* perovskite CsCdF3, (001) plane strained biaxially by -1.6%: LDA theoretical electronic band gap 3.20 eV
* ordered Hg0.5Zn0.5S in P3m1, (0001) plane strained biaxially by +1.6%: PBE0@PBE theoretical Eg^dir 1.984 eV
* B2NP in R3m: PBE V/N 8.9 Å³ per atom
* ScYO3 in P3m1: PBE V/N 12.6 Å³ per atom